Computed values

DFT (PBEsol) predicts that Ni2ZrSi2 [I4/mmm] (remark: not checked against measurements) has an electron-phonon coupling strength λ of 0.282, a λtr (∥ a) of 0.306, a λtr along the c axis of 0.316 and a logarithmically averaged phonon energy ħω_log of 21.4 meV.
harmonic transition-state theory on r²SCAN+rVV10//rev-vdW-DF2 gives MoOBr2* → MoOBr* + Br* on the Si-terminated (10-11) surface of hexagonal MoSi2 (remark: the same calculation in rev-vdW-DF2 missed its lab check on barriers) a log₁₀ of the forward rate constant kf (s⁻¹) at 200 °C of 5.6, a log₁₀ of the forward rate constant kf (s⁻¹) at 300 °C of 6.7 and a log₁₀ of the forward rate constant kf (s⁻¹) at 400 °C of 7.6.
HISS gives a Ge DB (back bonds: 2 Ge, 1 O) + H near the Al2O3/Ge(001) interface (0.2 Å into the Ge from interface 2, the lower (001) face of Ge against Al2O3) (remark: one site in one model; a lower structure may be missing; not checked against measurements) a binding energy with respect to atomic H (positive = exothermic binding), q = 0 → 0 of 3.03 eV, a H detachment energy to a free atom (electron chemical potential at the Ge valence band top, positive if bound) of 2.53 eV, an Eb vs. free H atom (EF at Ge midgap, positive if bound) of 3.00 eV and a H binding energy with respect to the isolated atom, Fermi energy at the conduction-band edge of Ge (positive if binding is favourable) of 2.54 eV.
scalar-relativistic PBE0 predicts that an isolated pair of neutral Ga and As atoms (lowest electronic state found, relative to the separate atoms) (remark: not checked against measurements) has an interaction energy at a separation of 2 Å of -1.043 eV and an interaction energy at a separation of 2.2 Å of -1.761 eV.
RPBE predicts that orthorhombic IrSi (remark: not checked against measurements; the lattice has imaginary phonons at 295 K in one or more functionals) has an AFS (sum of spin-up and spin-down) of 18.7 Å⁻², an average carrier speed at the Fermi level of 4.64 ×10⁵ m/s and a g(EF), electronic density of states per atom at the Fermi level of 0.391 states/(eV atom).
DFT (r2SCAN) predicts that dissolved Pt in NiAl [Pm-3m] (rich limits set by the pure elements or spontaneous vacancies, ignoring other compounds) (remark: this method missed its lab check; this route is in doubt) has a Q (V_Al mechanism, equilibrium, Ni-rich, from the most stable site) of 2.98 eV and an equilibrium activation energy for diffusion by the Al vacancy mechanism, relative to its most stable site (Al-rich limit) of 6.14 eV.
transition-state theory on r²SCAN+rVV10 with RPBE's prefactor predicts that a single Mo adatom at a close-packed step of fcc Co(100) (remark: this method missed its lab check on barriers; the adatom is metastable, as it's lower once it enters or rearranges the surface) has a terrace hopping rate per path at 25 °C of 450000 s⁻¹, a terrace hopping rate per path at 100 °C of 9.9e+06 s⁻¹, a terrace hopping rate per path at 250 °C of 3.4e+08 s⁻¹ and a terrace hopping rate per path at 400 °C of 2.4e+09 s⁻¹.
ωB97M-V/SMD//B3LYP-D4 predicts that the third intermediate in the aqueous oxidation of the Si-H bond of SiHF2-H by HO2⁻ (3 further explicit waters, etchant at 1 mol/L, multistep oxidation; at this point: adduct) has a Wiberg bond index of the Si–H bond to the leaving group of 0.85, an IAO partial charge of the central Si of 1.46 e, a partial charge on the leaving hydrogen from intrinsic atomic orbital analysis of -0.23 e and a new-bond Si–O Wiberg index of 0.37.